DFT results

a-In–Ga–Zn–O with cation ratio In:Ga:Zn = 2:3:1, Ga atom (bonded to 4 O; 3.89 Å from the defect) at interstitial H (charge +1; as a hydroxyl; nearest metals Zn at 2.5 Å, Ga at 2.6 Å, In at 2.6 Å, In at 2.7 Å and In at 2.7 Å) by HSE06 on r2SCAN geometries (remark: such values missed their lab check; a learned potential made the glass; the sign means little, as η is near 1) => quadrupole coupling C_Q of ⁷¹Ga 18.5 MHz
Ru(cymene)(chd) + CH3 → Ru(cyclo[C(C(CH3)2)CHCHC(CH3)CHCH])(chd) + CH4 in the gas phase, chd: 1,3-cyclohexadiene, cymene: p-cymene by transition-state theory with Eckart tunneling on ωB97M-V//ωB97X-D3(BJ) (remark: not checked against measurements) => log10 of the reaction probability per collision (100 °C, high-pressure limit) -8.1, log10 of the reaction probability per collision (200 °C, high-pressure limit) -7.4, log10 of the reaction probability per collision (300 °C, high-pressure limit) -6.9, log10 of the reaction probability per collision (400 °C, high-pressure limit) -6.4